Relaxed structures from a DFT study of interstitial Ni in MgZnSe2 (P-4m2)

They can include metastable forms and reference structures, such as a clean host or a free molecule. Learned potentials proposed many of the starting structures, and made any amorphous part.

A periodic cell (Mg12NiSe24Zn12, charge +1, atomic moments summing to 1 μB), relaxed in r2SCAN+rVV10:
49
Lattice="-4.0806 -8.1612 -5.8158 4.0806 -8.1612 5.8158 -8.1612 4.0806 5.8158" pbc="T T T"
Zn -2.048 -10.201 -2.907
Zn -6.188 -6.121 -2.865
Zn -2.042 -6.123 -2.848
Se -2.066 -12.239 -1.538
Se -6.111 -8.166 -1.546
Se -2.042 -8.171 -1.526
Se -6.083 -4.076 -1.544
Se -2.031 -4.076 -1.523
Mg -0.065 -12.203 -0.003
Mg -8.136 -8.169 -0.007
Mg -4.083 -8.162 -0.008
Mg -0.02 -8.152 0.018
Mg -8.087 -4.124 -0.007
Mg -4.063 -4.102 0.006
Mg 0 -4.087 0.01
Mg -0.058 -0.044 -0.019
Se 0.014 -14.293 1.512
Se -4.074 -10.197 1.52
Se -0.004 -10.194 1.531
Se -8.156 -6.142 1.537
Se -4.076 -6.14 1.538
Se -0.002 -6.117 1.532
Se -8.165 -2.047 1.524
Se -4.075 -2.045 1.51
Se 0.004 -2.045 1.524
Zn -6.115 -10.204 2.847
Zn -2.043 -10.189 2.901
Zn 2.021 -10.201 2.92
Zn -2.028 -6.118 2.916
Zn 2.036 -6.114 2.905
Zn -6.112 -6.045 2.857
Zn -2.036 -2.049 2.892
Zn -6.037 -2.04 2.953
Se -6.108 -12.22 4.321
Se -6.119 -8.209 4.337
Se -2.028 -8.16 4.283
Se 2.017 -8.153 4.276
Se -6.136 -4.082 4.304
Se -2.056 -4.076 4.28
Se -6.116 0.005 4.3
Mg -0.003 -8.158 5.814
Mg -4.022 -8.117 5.824
Mg -4.077 -4.066 5.816
Mg -0.021 -4.061 5.798
Ni -6.122 -10.211 5.857
Se -0.002 -6.103 7.33
Se -4.085 -2.034 7.345
Se -4.094 -6.095 7.359
Zn -2.042 -6.195 8.665

A periodic cell (Mg12NiSe24Zn12, charge +3, atomic moments summing to 2.4 μB), relaxed in r2SCAN+rVV10:
49
Lattice="-4.0806 -8.1612 -5.8158 4.0806 -8.1612 5.8158 -8.1612 4.0806 5.8158" pbc="T T T"
Ni -4.031 -8.177 -2.913
Zn -6.29 -5.978 -2.931
Se -6.031 -8.183 -1.644
Se -2.073 -8.181 -1.6
Se -2.063 -12.314 -1.525
Se -6.128 -4.068 -1.515
Se -2.034 -4.036 -1.497
Mg -8.175 -4.077 -0.008
Mg -4.096 -4.106 0.002
Mg 0.074 -8.181 0.123
Mg -4.076 -8.18 0.16
Se -4.089 -10.259 1.524
Se -0.029 -10.273 1.537
Se -8.101 -6.135 1.49
Se -4.103 -6.107 1.542
Se -0.034 -6.081 1.528
Se -8.118 -2.036 1.505
Se -4.129 -2.048 1.487
Se 0.013 -14.365 1.6
Se 0 -1.996 1.594
Zn -6.126 -10.229 2.889
Zn -2.069 -10.208 2.905
Zn -10.041 -6.296 2.886
Zn -6.111 -6.153 2.948
Zn -2.076 -6.159 2.908
Zn -2.203 -2.224 2.883
Zn -6.116 -2.059 2.928
Zn -10.041 -1.889 2.905
Se 1.997 -8.172 4.235
Se -6.043 0.014 4.249
Se -6.091 -12.262 4.257
Se -6.109 -8.21 4.275
Se -2.049 -8.184 4.254
Se -6.191 -4.097 4.28
Se -2.091 -4.136 4.298
Mg -8.146 -8.113 5.718
Mg -8.093 -0.081 5.708
Mg -4.065 -8.155 5.787
Mg -0.023 -8.18 5.764
Mg -4.14 -4.116 5.813
Mg -0.042 -4.092 5.794
Mg -4.109 -0.039 5.866
Se -4.095 -6.145 7.327
Se -0.04 -6.145 7.285
Se -4.071 -2.075 7.321
Zn -6.113 -6.121 8.679
Zn -2.065 -6.111 8.678
Zn -6.117 -2.074 8.661
Mg -4.092 -4.099 11.436

A periodic cell (Mg24NiSe48Zn24, charge +2, atomic moments summing to 1.7 μB), relaxed in r2SCAN+rVV10:
97
Lattice="0 8.1612 11.6317 8.1612 -12.2419 0 8.1612 12.2419 0" pbc="T T T"
Mg 4.103 -4.093 0
Mg 8.171 -4.104 0.01
Mg 8.155 -0.008 0.012
Mg 8.162 4.09 0.018
Se 8.167 -6.165 1.536
Se 8.161 -2.056 1.53
Se 12.191 -2.052 1.499
Se 4.116 -2.035 1.521
Se 4.118 2.036 1.518
Se 8.156 2.04 1.528
Se 12.192 2.043 1.497
Se 4.079 6.112 1.533
Se 12.242 6.122 1.531
Se 8.161 6.153 1.537
Se 8.149 -10.261 1.559
Se 8.146 10.265 1.559
Zn 6.116 -6.098 2.897
Zn 10.209 -6.101 2.906
Zn 6.152 -2.051 2.933
Zn 10.171 -2.051 2.929
Zn 6.15 2.045 2.934
Zn 10.169 2.047 2.921
Zn 2.153 2.187 2.891
Zn 14.139 2.179 2.89
Zn 6.113 6.092 2.902
Zn 10.208 6.092 2.901
Zn 5.975 10.063 2.896
Zn 10.313 10.055 2.894
Ni 8.322 12.242 2.951
Se 6.215 12.244 4.208
Se 6.121 -4.086 4.296
Se 10.198 -4.084 4.298
Se 2.083 0.004 4.319
Se 6.138 -0.003 4.295
Se 10.242 0 4.285
Se 2.044 4.109 4.325
Se 6.124 4.077 4.299
Se 10.195 4.075 4.295
Se 14.274 4.112 4.312
Se 6.117 8.125 4.31
Se 10.2 8.125 4.316
Mg 8.159 -4.079 5.82
Mg 8.195 -0.002 5.814
Mg 12.231 0.002 5.839
Mg 4.106 4.085 5.839
Mg 8.161 4.066 5.829
Mg 12.216 4.082 5.832
Mg 16.315 4.098 5.836
Mg 4.062 8.147 5.83
Mg 8.155 8.134 5.84
Mg 12.259 8.145 5.831
Mg 4.211 0.008 5.926
Mg 8.166 12.248 5.989
Se 8.157 -6.113 7.348
Se 8.172 -2.038 7.336
Se 8.171 2.022 7.346
Se 12.266 2.031 7.336
Se 12.227 6.114 7.349
Se 4.113 10.206 7.324
Se 4.087 2.059 7.378
Se 4.09 6.119 7.352
Se 8.157 6.103 7.351
Se 8.165 10.164 7.372
Se 12.232 10.183 7.355
Se 8.171 14.327 7.387
Zn 6.133 -2.029 8.704
Zn 10.22 -2.023 8.688
Zn 6.151 2.043 8.745
Zn 10.208 2.028 8.713
Zn 2.045 6.115 8.7
Zn 6.127 6.11 8.735
Zn 10.191 6.104 8.733
Zn 14.27 6.106 8.699
Zn 6.118 10.197 8.752
Zn 10.206 10.195 8.758
Zn 6.116 14.283 8.752
Zn 10.216 14.294 8.766
Se 6.119 -0.016 10.113
Se 10.224 -0.015 10.102
Se 2.05 4.108 10.127
Se 6.137 4.074 10.119
Se 10.194 4.057 10.101
Se 14.275 4.093 10.117
Se 10.185 8.147 10.108
Se 2.08 8.169 10.067
Se 6.128 8.154 10.107
Se 14.235 8.16 10.07
Se 6.137 12.244 10.113
Se 10.19 12.246 10.115
Mg 8.155 -4.077 11.452
Mg 8.174 0.042 11.567
Mg 12.22 4.049 11.618
Mg 4.093 8.16 11.615
Mg 12.217 8.156 11.614
Mg 4.099 12.253 11.626
Mg 12.23 12.265 11.62
Mg 8.158 16.278 11.582

A periodic cell (Mg24NiSe48Zn24), relaxed in r2SCAN+rVV10:
97
Lattice="0 8.1612 11.6317 8.1612 -12.2419 0 8.1612 12.2419 0" pbc="T T T"
Mg 8.158 -4.07 0.006
Mg 12.232 -4.092 0.012
Mg 4.06 -4.049 0.006
Mg 0.035 -0.003 0.033
Mg 4.055 4.055 0.012
Mg 12.235 4.104 0.001
Se 8.114 -10.179 1.519
Se 8.157 -6.112 1.527
Se 4.141 -1.992 1.529
Se 8.183 -2.032 1.529
Se 12.226 -2.044 1.523
Se 4.135 1.991 1.533
Se 8.179 2.038 1.522
Se 12.224 2.053 1.513
Se 4.078 6.099 1.533
Se 8.159 6.114 1.526
Se 12.24 6.15 1.531
Se 8.11 10.181 1.529
Ni 3.247 -0.025 2.569
Zn 6.12 -6.115 2.912
Zn 10.196 -6.121 2.911
Zn 6.169 -2.033 2.927
Zn 10.206 -2.041 2.918
Zn 1.962 2.026 2.911
Zn 6.169 2.036 2.926
Zn 10.205 2.041 2.911
Zn 14.25 2.058 2.901
Zn 6.122 6.121 2.91
Zn 10.199 6.123 2.91
Zn 6.087 10.189 2.916
Zn 10.116 10.214 2.929
Se 6.12 -4.077 4.295
Se 10.196 -4.081 4.295
Se 6.132 0.001 4.315
Se 10.182 0.003 4.292
Se 14.24 0.007 4.274
Se 2.036 4.069 4.267
Se 6.121 4.082 4.29
Se 10.202 4.081 4.29
Se 14.27 4.086 4.292
Se 6.11 8.157 4.3
Se 10.204 8.171 4.276
Se 10.116 12.261 4.468
Mg 8.157 -4.083 5.826
Mg 4.086 0.004 5.845
Mg 8.167 0.01 5.843
Mg 12.213 0.006 5.818
Mg 4.07 4.07 5.801
Mg 8.162 4.078 5.817
Mg 12.236 4.09 5.826
Mg 4.07 8.161 5.824
Mg 8.162 8.167 5.81
Mg 12.235 8.177 5.816
Mg 8.157 16.309 5.806
Mg 8.03 12.252 5.878
Se 8.154 -6.136 7.335
Se 8.154 -2.038 7.345
Se 12.235 2.042 7.349
Se 4.08 6.109 7.333
Se 8.167 6.121 7.333
Se 12.245 6.135 7.346
Se 4.082 10.209 7.345
Se 4.082 2.054 7.353
Se 8.161 2.05 7.364
Se 8.149 10.2 7.351
Se 12.252 10.198 7.359
Se 8.137 14.296 7.375
Zn 6.123 -2.047 8.742
Zn 10.195 -2.044 8.713
Zn 10.202 2.04 8.741
Zn 6.114 2.052 8.736
Zn 2.036 6.114 8.706
Zn 6.124 6.112 8.71
Zn 10.203 6.123 8.723
Zn 14.284 6.128 8.734
Zn 6.117 10.197 8.735
Zn 10.202 10.205 8.719
Zn 10.201 14.283 8.729
Zn 6.098 14.288 8.754
Se 6.11 0.009 10.102
Se 10.19 -0.013 10.107
Se 2.029 4.089 10.106
Se 6.11 4.092 10.121
Se 10.197 4.085 10.111
Se 14.267 4.088 10.117
Se 6.143 8.149 10.087
Se 2.033 8.156 10.081
Se 10.213 8.165 10.101
Se 14.305 8.159 10.123
Se 6.1 12.235 10.121
Se 10.196 12.243 10.104
Mg 8.143 0.016 11.625
Mg 4.088 8.158 11.555
Mg 8.171 8.161 11.627
Mg 12.253 8.163 11.63
Mg 8.158 12.239 11.629
Mg 8.147 16.313 11.63

A periodic cell (Mg24NiSe48Zn24, charge +1, atomic moments summing to 0.9 μB), relaxed in r2SCAN+rVV10:
97
Lattice="0 8.1612 11.6317 8.1612 -12.2419 0 8.1612 12.2419 0" pbc="T T T"
Mg 8.17 -4.08 0.012
Mg 12.238 -4.097 0.021
Mg 8.186 -0.001 0.004
Mg 12.249 -0.001 0.007
Mg 8.166 4.089 0.009
Mg 12.239 4.103 0.016
Mg 8.144 8.149 0.002
Se 8.12 -10.196 1.516
Se 8.164 -6.118 1.537
Se 4.134 -1.995 1.546
Se 8.191 -2.035 1.531
Se 12.239 -2.045 1.535
Se 4.131 1.998 1.54
Se 8.191 2.04 1.523
Se 12.238 2.049 1.524
Se 4.083 6.082 1.537
Se 8.164 6.124 1.538
Se 12.244 6.161 1.534
Se 8.124 10.201 1.524
Ni 3.394 0.001 2.628
Zn 6.126 -6.118 2.914
Zn 10.2 -6.113 2.912
Zn 10.219 -2.042 2.932
Zn 10.219 2.044 2.924
Zn 1.941 2.127 2.888
Zn 6.218 2.056 2.943
Zn 14.25 2.058 2.922
Zn 6.127 6.116 2.916
Zn 10.203 6.113 2.912
Zn 10.107 10.119 2.895
Zn 6.091 10.191 2.931
Zn 6.219 -2.051 2.954
Se 6.127 -4.082 4.303
Se 10.205 -4.086 4.299
Se 6.119 0.005 4.313
Se 10.193 0.004 4.298
Se 14.257 0.006 4.284
Se 2.041 4.083 4.305
Se 6.133 4.079 4.304
Se 10.209 4.084 4.296
Se 14.277 4.089 4.297
Se 6.121 8.152 4.296
Se 10.209 8.158 4.304
Se 10.165 12.25 4.438
Mg 8.169 -4.082 5.827
Mg 8.177 0.01 5.85
Mg 12.221 0.006 5.827
Mg 4.092 4.081 5.824
Mg 8.177 4.08 5.829
Mg 12.241 4.08 5.831
Mg 16.307 4.084 5.826
Mg 4.081 8.163 5.822
Mg 8.153 8.155 5.824
Mg 12.255 8.163 5.833
Mg 4.125 0.009 5.919
Mg 8.023 12.249 5.908
Se 8.156 -6.122 7.344
Se 8.155 -2.042 7.346
Se 4.084 6.12 7.341
Se 8.177 6.12 7.345
Se 12.246 6.122 7.347
Se 4.086 10.203 7.342
Se 8.162 2.05 7.362
Se 12.24 2.038 7.355
Se 4.088 2.07 7.377
Se 8.174 10.19 7.356
Se 12.253 10.187 7.37
Se 8.157 14.299 7.37
Zn 10.2 -2.032 8.702
Zn 10.205 2.045 8.739
Zn 2.037 6.117 8.702
Zn 6.132 6.108 8.703
Zn 10.212 6.114 8.735
Zn 14.28 6.117 8.733
Zn 6.122 10.207 8.718
Zn 10.212 10.204 8.748
Zn 6.104 14.285 8.747
Zn 10.203 14.284 8.745
Zn 6.132 -2.044 8.75
Zn 6.131 2.053 8.753
Se 6.109 0.007 10.116
Se 10.184 -0.011 10.108
Se 2.023 4.097 10.111
Se 6.122 4.1 10.129
Se 10.206 4.078 10.122
Se 14.27 4.079 10.12
Se 2.027 8.163 10.081
Se 6.172 8.157 10.077
Se 10.214 8.158 10.108
Se 14.292 8.155 10.116
Se 6.122 12.231 10.122
Se 10.203 12.249 10.118
Mg 4.105 8.159 11.495
Mg 8.146 0.021 11.629
Mg 4.06 4.077 11.599
Mg 0.011 8.16 11.629
Mg 4.059 12.252 11.595

A periodic cell (Mg12NiSe24Zn12, charge +2, atomic moments summing to 1.8 μB), relaxed in r2SCAN+rVV10:
49
Lattice="-4.0806 -8.1612 -5.8158 4.0806 -8.1612 5.8158 -8.1612 4.0806 5.8158" pbc="T T T"
Zn -2.061 -10.203 -2.896
Zn -6.257 -6.127 -2.831
Zn -2.053 -6.122 -2.773
Se -6.093 -8.171 -1.565
Se -6.055 -4.083 -1.556
Se -2.064 -12.245 -1.549
Se -2.035 -8.177 -1.515
Se -2.026 -4.074 -1.5
Mg -0.101 -12.15 0.001
Mg -4.08 -8.163 -0.005
Mg -0.026 -8.152 0.043
Mg -8.045 -4.185 -0.01
Mg -4.056 -4.114 0.032
Mg 0.004 -4.097 0.031
Mg -0.091 -0.097 -0.007
Se 0.085 -14.287 1.458
Se -4.061 -10.202 1.511
Se -8.174 -6.171 1.541
Se -0.004 -6.12 1.543
Se -0.002 -2.062 1.542
Se -8.181 -2.042 1.504
Se -4.091 -2.043 1.504
Se 0.002 -10.187 1.554
Se -4.075 -6.157 1.558
Zn -6.121 -10.191 2.76
Zn -6.126 -5.982 2.808
Zn -2.042 -10.181 2.904
Zn 2.015 -10.204 2.942
Zn -2.02 -6.115 2.928
Zn 2.033 -6.116 2.901
Zn -2.056 -2.063 2.885
Zn -6.014 -2.046 2.968
Se -6.111 -12.163 4.343
Se -2.018 -8.161 4.285
Se 2.018 -8.149 4.274
Se -6.157 -4.081 4.31
Se -2.065 -4.073 4.278
Se -6.124 0.003 4.298
Se -6.121 -8.248 4.36
Ni -6.072 -10.21 5.841
Mg 0.003 -8.158 5.812
Mg -3.986 -8.05 5.825
Mg -4.081 -4.064 5.801
Mg -0.022 -4.048 5.771
Mg -4.047 -0.015 5.784
Se -0.007 -6.083 7.317
Se -4.099 -2.033 7.323
Se -4.1 -6.067 7.38
Zn -2.039 -6.241 8.631

A periodic cell (Mg12NiSe24Zn12, charge +2, atomic moments summing to 1.8 μB), relaxed in r2SCAN+rVV10:
49
Lattice="-4.0806 -8.1612 -5.8158 4.0806 -8.1612 5.8158 -8.1612 4.0806 5.8158" pbc="T T T"
Zn -6.3 -6.127 -3.043
Zn -2.102 -10.241 -2.941
Se -2.159 -8.087 -1.551
Se -2.037 -12.259 -1.543
Se -5.998 -8.064 -1.483
Ni -4.053 -6.129 -1.535
Se -5.966 -4.185 -1.504
Se -2.149 -4.178 -1.549
Mg -8.154 -8.145 0.024
Mg -8.116 -4.141 -0.025
Mg -0.029 -4.128 -0.011
Mg -4.051 -8.401 0.189
Mg -4.036 -3.869 0.197
Se -4.065 -6.137 1.37
Se -8.034 -2.05 1.439
Se -0.005 -10.196 1.462
Se -8.2 -6.116 1.546
Se 0.034 -6.144 1.503
Se -0.034 -2.072 1.502
Se -0.005 -14.282 1.57
Se -4.055 -10.398 1.627
Se -4.048 -1.872 1.638
Zn -10.025 -2.055 2.721
Zn -1.99 -6.129 2.848
Zn -6.144 -10.252 2.931
Zn -1.961 -10.236 2.893
Zn 1.997 -10.185 2.855
Zn -6.146 -6.145 2.857
Zn -1.981 -2.029 2.948
Zn -6.101 -2.025 2.983
Se -6.099 -8.175 4.242
Se -2.042 -8.179 4.224
Se -6.127 -4.118 4.246
Se -6.105 -12.26 4.327
Se 2.058 -8.176 4.273
Se -2.085 -4.101 4.254
Se -6.128 0.007 4.329
Mg -0.006 -8.139 5.746
Mg -0.024 -4.133 5.744
Mg -8.141 -8.143 5.765
Mg -4.064 -8.138 5.764
Mg -8.173 -4.057 5.764
Mg -4.109 -4.118 5.819
Mg -8.16 4.041 5.815
Se -0.116 -6.136 7.304
Se -4.041 -2.058 7.306
Se -4.109 -6.158 7.358
Zn -6.073 -2.055 8.684
Zn -2.11 -6.13 8.77

A periodic cell (Mg12NiSe24Zn12), relaxed in r2SCAN+rVV10 with forces of up to 0.15 eV/Å left:
49
Lattice="-4.0806 -8.1612 -5.8158 4.0806 -8.1612 5.8158 -8.1612 4.0806 5.8158" pbc="T T T"
Zn -6.142 -6.167 -2.936
Zn -2.068 -6.116 -2.888
Se -2.057 -12.272 -1.52
Se -6.126 -8.201 -1.537
Se -2.056 -8.168 -1.519
Se -6.151 -4.131 -1.547
Se -2.051 -4.009 -1.476
Mg -0.013 -12.283 -0.001
Mg -4.098 -8.213 -0.001
Mg -0.016 -8.205 0.006
Mg -8.184 -4.102 -0.007
Mg -4.132 -4.149 0.012
Ni -2.062 -2.497 0.605
Se -0.009 -14.314 1.523
Se -4.092 -10.245 1.52
Se -0.025 -10.244 1.516
Se -4.104 -6.183 1.521
Se -0.016 -6.165 1.514
Se -8.165 -6.147 1.516
Se -8.2 -2.06 1.531
Se -4.18 -2.064 1.469
Se 0.08 -2.066 1.463
Zn -6.129 -10.243 2.904
Zn -2.056 -10.238 2.909
Zn -6.13 -6.184 2.903
Zn -2.061 -6.144 2.894
Zn -2.05 -2.086 2.942
Zn -10.153 -6.149 2.961
Zn -6.198 -2.112 2.955
Se 2.039 -8.156 4.244
Se -6.137 -12.282 4.276
Se -6.135 -8.21 4.297
Se -2.05 -8.188 4.272
Se -6.135 -4.148 4.301
Se -2.052 -4.125 4.31
Se -6.114 -0.044 4.263
Mg -4.081 -8.191 5.804
Mg 0.016 -8.212 5.768
Mg 4.05 -8.195 5.788
Mg -4.089 -4.104 5.821
Mg -0.015 -4.125 5.826
Mg -8.125 -0.062 5.816
Mg -4.085 -0.022 5.798
Se -4.088 -6.153 7.323
Se -0.013 -6.181 7.314
Se -4.08 -2.052 7.322
Zn -2.048 -6.156 8.701
Zn -6.134 -6.113 8.689
Zn -6.127 -2.043 8.684

A periodic cell (Mg12NiSe24Zn12), relaxed in r2SCAN+rVV10 with forces of up to 0.27 eV/Å left:
49
Lattice="-4.0806 -8.1612 -5.8158 4.0806 -8.1612 5.8158 -8.1612 4.0806 5.8158" pbc="T T T"
Zn -6.09 -6.111 -2.923
Se -2.041 -8.134 -1.555
Se -2.045 -4.038 -1.554
Se -2.035 -12.231 -1.541
Se -6.111 -8.145 -1.53
Se -6.112 -4.073 -1.531
Mg -0.008 -16.306 -0.004
Mg -4.064 -12.242 -0.011
Mg -8.14 -8.157 0.009
Mg -4.064 -8.152 -0.014
Mg -0.033 -8.105 0.009
Mg -8.142 -4.066 0.011
Mg -4.067 -4.073 -0.009
Mg -0.02 -4.047 -0.007
Se 0.013 -14.252 1.502
Se -4.082 -10.199 1.507
Se -0.065 -10.18 1.483
Se -8.159 -6.112 1.52
Se -4.071 -6.116 1.513
Se -0.013 -6.076 1.532
Se -8.142 -2.032 1.537
Se -0.004 -2.017 1.526
Se -4.084 -2.055 1.55
Zn -6.11 -10.218 2.895
Zn -10.2 -6.111 2.902
Zn -6.112 -6.143 2.886
Zn -2.047 -6.099 2.913
Zn 2.034 -6.117 2.904
Zn -6.117 -2.051 2.931
Zn -10.2 -2.006 2.892
Zn -2.032 -2.035 2.92
Zn -2.104 -10.177 2.954
Se -6.108 -12.239 4.306
Se -6.104 -8.175 4.27
Se -2.043 -8.14 4.298
Se 2.021 -8.142 4.305
Se -6.118 -4.162 4.335
Se -2.034 -4.067 4.3
Se -6.112 -0.019 4.316
Mg -0.012 -8.174 5.837
Mg -8.141 -8.131 5.785
Mg -4.094 -8.133 5.824
Mg -4.048 -4.057 5.857
Ni -6.066 -5.744 6.262
Se 0.024 -6.117 7.341
Se -3.995 -6.125 7.354
Se -4.076 -2.018 7.358
Zn -6.13 -6.065 8.699
Zn -1.938 -6.127 8.794

A periodic cell (Mg24NiSe48Zn24, charge +1, atomic moments summing to 0.9 μB), relaxed in r2SCAN+rVV10:
97
Lattice="0 8.1612 11.6317 8.1612 -12.2419 0 8.1612 12.2419 0" pbc="T T T"
Mg 8.137 -8.164 0.001
Mg 4.079 -4.065 0.016
Mg 8.153 -4.071 0.006
Mg 8.174 -0.009 0.001
Mg 12.245 -0.014 0.015
Mg 16.309 -0.006 0.003
Mg 12.233 4.078 0.007
Se 8.132 -10.202 1.525
Se 8.133 -6.121 1.52
Se 12.242 -2.078 1.532
Se 4.077 -2.003 1.531
Se 8.159 -2.037 1.534
Se 8.197 2.045 1.52
Se 12.245 2.034 1.534
Se 4.032 2.073 1.538
Se 4.033 6.088 1.536
Se 8.196 6.121 1.518
Se 12.242 6.126 1.527
Se 8.159 10.201 1.535
Ni 4.651 4.079 2.687
Zn 6.104 -6.117 2.921
Zn 10.106 -6.094 2.937
Zn 6.12 -2.042 2.908
Zn 10.197 -2.044 2.909
Zn 1.946 2.013 2.94
Zn 6.212 1.983 2.889
Zn 10.228 2.03 2.929
Zn 14.266 2.037 2.929
Zn 10.229 6.132 2.927
Zn 6.211 6.194 2.887
Zn 6.122 10.204 2.911
Zn 10.196 10.201 2.911
Se 6.112 -4.075 4.291
Se 10.19 -4.079 4.303
Se 2.034 -0.005 4.301
Se 6.112 0.007 4.292
Se 10.198 -0.01 4.293
Se 14.277 -0.008 4.296
Se 2.065 4.083 4.295
Se 10.222 4.082 4.289
Se 14.298 4.084 4.294
Se 6.117 8.158 4.301
Se 10.201 8.168 4.294
Se 6.161 4.089 4.424
Mg 8.142 -4.083 5.824
Mg 4.071 0 5.825
Mg 8.161 -0.006 5.816
Mg 12.238 0 5.819
Mg 12.264 4.084 5.822
Mg 4.069 8.162 5.822
Mg 8.169 8.164 5.822
Mg 12.239 8.16 5.826
Mg 8.15 12.239 5.823
Mg 8.159 16.328 5.834
Mg 4.048 4.087 5.916
Mg 8.29 4.087 5.91
Se 8.167 -6.119 7.349
Se 8.148 -2.04 7.338
Se 12.239 2.041 7.34
Se 12.243 6.117 7.349
Se 4.076 10.2 7.338
Se 8.165 10.2 7.34
Se 12.239 10.203 7.341
Se 8.173 14.281 7.338
Se 4.072 2.024 7.363
Se 8.149 2.025 7.354
Se 4.075 6.148 7.371
Se 8.164 6.14 7.368
Zn 10.19 -2.051 8.7
Zn 6.113 -2.046 8.727
Zn 6.111 2.041 8.745
Zn 10.201 2.043 8.715
Zn 2.032 6.128 8.745
Zn 6.119 6.121 8.743
Zn 10.217 6.125 8.744
Zn 14.283 6.123 8.724
Zn 6.123 10.2 8.7
Zn 10.204 10.198 8.725
Zn 6.127 14.29 8.697
Zn 10.195 14.278 8.743
Se 6.108 -0.004 10.107
Se 10.156 -0.005 10.08
Se 2.051 4.085 10.113
Se 6.115 4.085 10.116
Se 10.196 4.069 10.116
Se 14.302 4.071 10.1
Se 2.036 8.177 10.119
Se 6.137 8.178 10.107
Se 10.211 8.162 10.115
Se 14.277 8.156 10.111
Se 6.135 12.244 10.08
Se 10.195 12.236 10.11
Mg 4.062 12.241 11.504
Mg 12.26 4.097 11.585
Mg 4.094 8.147 11.589
Mg 8.155 12.243 11.623
Mg 8.174 16.338 11.629

A periodic cell (Mg12NiSe24Zn12, charge +2, net moment 2 μB), relaxed in HSE06 with forces of up to 0.13 eV/Å left:
49
Lattice="-4.0806 -8.1612 -5.8158 4.0806 -8.1612 5.8158 -8.1612 4.0806 5.8158" pbc="T T T"
Ni -3.938 -8.181 -2.9
Zn -6.271 -6.015 -2.93
Se -6.03 -8.179 -1.615
Se -2.058 -12.304 -1.526
Se -2.02 -8.184 -1.495
Se -6.131 -4.078 -1.51
Se -2.044 -4.054 -1.501
Mg -8.176 -4.083 -0.007
Mg -4.096 -4.107 0
Mg -4.096 -8.176 0.16
Se -0.02 -14.358 1.53
Se -4.087 -10.256 1.529
Se -0.026 -10.273 1.52
Se -8.119 -6.133 1.494
Se -4.1 -6.104 1.547
Se -0.021 -6.083 1.51
Se -4.136 -2.05 1.481
Se -8.145 -2.05 1.507
Se -0.022 -2.003 1.521
Zn -6.129 -10.225 2.894
Zn -2.059 -10.21 2.912
Zn -10.101 -6.277 2.868
Zn -6.119 -6.142 2.949
Zn -2.056 -6.147 2.909
Zn -2.188 -2.181 2.881
Zn -6.131 -2.06 2.924
Zn -10.108 -1.918 2.886
Se 1.984 -8.175 4.222
Se -6.097 -12.265 4.262
Se -6.113 -8.201 4.287
Se -2.054 -8.178 4.27
Se -6.154 -4.092 4.299
Se -2.068 -4.12 4.298
Se -6.057 0.004 4.271
Mg -8.153 -8.141 5.737
Mg -8.112 -0.057 5.723
Mg -4.074 -8.17 5.799
Mg -0.021 -8.18 5.771
Mg -4.111 -4.114 5.813
Mg -0.027 -4.089 5.794
Mg -4.078 -0.025 5.838
Mg -8.07 -4.101 5.93
Se -4.092 -6.147 7.321
Se -0.043 -6.142 7.279
Se -4.066 -2.062 7.306
Zn -6.123 -6.139 8.677
Zn -2.061 -6.127 8.685
Zn -6.116 -2.061 8.66
Mg -4.111 -4.097 11.43

A periodic cell (Mg12NiSe24Zn12, charge +1, net moment 1 μB), relaxed in HSE06 with forces of up to 0.11 eV/Å left:
49
Lattice="-4.0806 -8.1612 -5.8158 4.0806 -8.1612 5.8158 -8.1612 4.0806 5.8158" pbc="T T T"
Zn -2.149 -10.278 -2.927
Zn -6.156 -6.117 -2.946
Zn -2.131 -6.067 -2.921
Se -6.142 -8.156 -1.558
Se -6.124 -4.085 -1.56
Se -2.081 -12.258 -1.522
Se -2.101 -8.172 -1.501
Se -2.059 -4.075 -1.53
Mg -8.195 -4.083 -0.133
Mg -0.035 -12.24 -0.017
Mg -4.177 -8.167 0.034
Mg -4.106 -4.073 -0.024
Mg -0.025 -4.09 -0.012
Mg -0.049 -8.15 0.07
Se -0.034 -14.289 1.488
Se -4.108 -10.218 1.499
Se -0.021 -10.216 1.51
Se -8.205 -6.143 1.458
Se -4.095 -6.108 1.499
Se -0.028 -6.1 1.528
Se -8.191 -2.036 1.469
Se -4.094 -2.035 1.488
Se -0.048 -2.041 1.491
Zn -6.164 -10.217 2.846
Ni -8.319 -4.096 2.8
Zn -2.067 -10.205 2.881
Zn 2.015 -10.198 2.892
Zn -6.118 -6.17 2.856
Zn -2.066 -6.12 2.907
Zn 2.015 -6.133 2.902
Zn -6.104 -1.977 2.854
Zn -2.073 -2.047 2.895
Se -6.176 -12.246 4.235
Se -6.179 -8.18 4.246
Se -6.176 0.022 4.249
Se -2.06 -8.171 4.267
Se 2.021 -8.168 4.273
Se -6.195 -4.072 4.254
Se -2.108 -4.078 4.277
Mg -4.123 -8.125 5.715
Mg -4.123 -0.049 5.713
Mg -0.019 -8.155 5.785
Mg 4.058 -8.165 5.788
Mg -4.124 -4.081 5.812
Mg -0.062 -4.088 5.789
Se -4.133 -6.142 7.288
Se -0.029 -6.123 7.304
Se -4.135 -2.025 7.295
Zn -2.077 -6.111 8.653
